{"compound": "bare (0001) face of ruthenium", "system": "reaction Ru(EtCp)2 → C14H17Ru* + H* (by C-H scission; Ru(EtCp)2 = bis(ethylcyclopentadienyl)ruthenium) at a full inhibitor layer of (dimethylamino)trimethylsilane (bound by SiMe3(NMe2) → SiC5H14N* + ½ H2; 1.9 per nm²), less one molecule per cell,, 1.57 nm² cell, gas at 10 Pa", "method": "transition-state theory on r2SCAN+rVV10", "remark": "not checked against measurements; an unconfirmed saddle; with estimated vibrations", "log10 of the reverse rate constant in s⁻¹ (250 °C)": 10.8, "log10 of the reaction probability per collision (250 °C)": 0.0}
{"compound": "pristine TiN(100)", "system": "reaction [C2H5O]* + MoF6 → F* + [C2H5O]MoF5 at a full inhibitor layer of ethanol (bound by EtOH → C2H5O* + ½ H2; 6.7 per nm²), 1.78 nm² cell, gas at 10 Pa", "method": "transition-state theory on rev-vdW-DF2//r2SCAN+rVV10", "remark": "not checked against measurements; each molecule is taken to wait as the bound ion; from a constrained structure, not a true saddle; other bonds change too; with estimated vibrations", "log10 of the reverse rate constant in s⁻¹ (400 °C)": 4.4}
{"compound": "beta-Si3N4 (0001) with 6.0 OH and 6.0 NH groups per nm²", "system": "reaction O-H* + MoF6 → O-MoF5* + HF, 1.50 nm² cell, gas at 10 Pa", "method": "transition-state theory on HSE06-D3(BJ)//r2SCAN+rVV10", "remark": "r2SCAN+rVV10 missed its lab check on sticking probabilities; the slab has a lower form", "log10 of the reverse rate constant in s⁻¹ (250 °C)": 3.8, "log10 of the reaction probability per collision (250 °C)": -9.1}
{"compound": "a-HfO2 with an OH site density of 6.7 sites/nm²", "system": "reaction O-H* + HfCp(OMe)3 → O-Hf(C5H5)(OMe)2* + MeOH (HfCp(OMe)3 = (cyclopentadienyl)trimethoxohafnium), 1.19 nm² cell, gas at 10 Pa", "method": "transition-state theory on optB88-vdW//r2SCAN+rVV10", "remark": "r2SCAN+rVV10 missed its lab check on sticking probabilities; includes a surface proton's move; one patch of a glass that a learned potential made", "log10 of the reverse rate constant in s⁻¹ (250 °C)": 13.0}
{"compound": "amorphous Al2O3 with 7.2 OH per nm²", "system": "reaction O-H* + MoOCl4 → O-MoOCl3* + HCl at a full inhibitor layer of bis(dimethylamino)dimethylsilane (bound by SiMe2(NMe2)2 + H* → SiC4H12N* + C2H7N; 1.8 per nm²), less one molecule per cell,, 1.11 nm² cell, gas at 10 Pa", "method": "transition-state theory on optB88-vdW//r2SCAN+rVV10", "remark": "not checked against measurements; one patch of a glass that a learned potential made; other bonds change too; the slab has a lower form; with estimated vibrations", "log10 of the reverse rate constant in s⁻¹ (400 °C)": 5.7, "Arrhenius activation energy of desorption of the gaseous product (400 °C) [eV]": 0.40, "log10 of the rate constant of desorption of the gaseous product in s⁻¹ (400 °C)": 11.3}
{"compound": "bare (110) face of tungsten", "system": "reaction Hf(NMe2)4 → C8H23HfN4* + H* (by C-H scission; Hf(NMe2)4 = tetrakis(dimethylamido)hafnium) at a full inhibitor layer of butanal (bound by butanal → C4H7O* + ½ H2; 4.0 per nm²), 1.48 nm² cell, gas at 10 Pa", "method": "transition-state theory on r2SCAN+rVV10", "remark": "not checked against measurements; a product has no bond to the surface, and might desorb; an unconfirmed saddle; with estimated vibrations", "log10 of the reverse rate constant in s⁻¹ (250 °C)": 5.1}
{"compound": "bare Cu(111)", "system": "reaction C4H9S* + NH3 → BuSH + NH2* at a full inhibitor layer of butanethiol (bound by BuSH → C4H9S* + ½ H2; 6.1 per nm²), 1.48 nm² cell, gas at 10 Pa", "method": "transition-state theory on optB88-vdW//r2SCAN+rVV10", "remark": "r2SCAN+rVV10 missed its lab check on layers' densities and losses; a higher saddle may lie on the way", "log10 of the reverse rate constant in s⁻¹ (250 °C)": 12.7, "log10 of the reaction probability per collision (250 °C)": -20.5}
{"compound": "a-SiO2 with an OH site density of 4.1 sites/nm²", "system": "reaction O-H* + Ru(EtCp)(dmpd) → O-Ru(EtCp)* + Hdmpd (Ru(EtCp)(dmpd) = (2,4-dimethylpentadienyl)(ethylcyclopentadienyl)ruthenium) at a full inhibitor layer of acetic acid (bound by AcOH + OH* → C2H3O2* + H2O; 3.4 per nm²), 1.45 nm² cell, gas at 10 Pa", "method": "transition-state theory on HSE06-D3(BJ)//r2SCAN+rVV10", "remark": "not checked against measurements; from a constrained structure, not a true saddle; one patch of a glass that a learned potential made; the slab has a lower form; with estimated vibrations", "log10 of the reverse rate constant in s⁻¹ (250 °C)": 11.8, "log10 of the reaction probability per collision (250 °C)": -17.0}
{"compound": "bare (110) face of molybdenum", "system": "reaction H2 → H* + H*, 1.12 nm² cell, gas at 10 Pa", "method": "transition-state theory on r2SCAN+rVV10", "remark": "this method missed its lab check on barriers", "log10 of the reverse rate constant in s⁻¹ (250 °C)": 3.1, "log10 of the reaction probability per collision (250 °C)": 0.0}
{"compound": "AlN(0001), with NH2 on three in four of the top Al atoms and NH3 on the rest", "system": "reaction N-H* + Mo(NMe2)4 → N-Mo(NMe2)3* + HNMe2 (Mo(NMe2)4 = tetrakis(dimethylamido)molybdenum), 1.00 nm² cell, gas at 10 Pa", "method": "transition-state theory on r2SCAN+rVV10", "remark": "this method missed its lab check on sticking probabilities; a lower path may exist; a structure isn't fully relaxed; crowded by its periodic images; its electronic state is in doubt; the polar slab has an unscreened field", "log10 of the reverse rate constant in s⁻¹ (250 °C)": -3.1}